r2SCAN+rVV10 predicts that tetragonal Hf3Sb in I-4 has a shear modulus of 58 GPa and a Young's modulus of 151 GPa. r2SCAN gives wurtzite InN in P6_3mc (non-spin-polarized) a theoretical band gap of 0.07 eV. As measured, InN (P63mc) has a band gap of 0.7 eV (approximate). LDA gives zinc-blende InSb a theoretical band gap of 0.00 eV. In the lab, it shows a band gap of 0.17 eV (298 K). r2SCANh gives triclinic Ga16Ge8OS7 in P1 (non-spin-polarized) a theoretical band gap of 1.41 eV. r2SCAN gives a hydrogen interstitial in cubic Ni8Pd3As4 in Fm-3m a binding energy of one added H atom of -0.09 eV, a volume that one added H atom takes up of 2.6 Å³ and a change of the cell's net moment with one H atom added of 0.00 μB. r2SCAN+rVV10 gives orthorhombic KGe3Te4 in Cmmm a formation energy of -0.17 eV per atom. HSE06 predicts that triclinic Ag16Ge7O20(CO4) in P1 has a volume of 14.3 Å³ per atom. r2SCAN gives the (110) surface plane of orthorhombic HfTi3Si2 in Fmm2 a work function of 3.59 eV. r2SCAN+rVV10 predicts that monoclinic Ti4CoN2 in C2/m has a density of 5.28 g/cm³, an energy above competing phases of 311 meV/atom, a cohesive energy of 5.93 eV/atom and a states at Fermi level of 0.50 per eV per atom. r2SCAN+U gives ZnFeRhO4 in Imma a formation energy of -1.48 eV per atom. r2SCAN predicts that orthorhombic TiRu7O16 in Immm has a largest atomic moment of 0.91 μB, a magnetisation of 0.09 T and a size of the spin polarisation at Fermi level of 2 %. r2SCAN gives the (110) surface plane of tetragonal PbSnO3 in I4/m an ionization potential of 5.44 eV. r2SCAN predicts that La3Pd4Zn4 in Immm has a formation energy of -0.72 eV per atom. HSE06 gives cubic KSrTbWO6 in F-43m (remark: 4f levels left out) a theoretical band gap of 3.95 eV. r2SCAN+rVV10 gives K2Li2SnTe4 in Ibam a density of 4.02 g/cm³, an energy above competing phases of 11 meV/atom and a cohesive energy of 3.00 eV/atom. r2SCAN+rVV10 predicts that rhombohedral GaSn6Te8 in R-3 has a formation energy of -0.16 eV per atom.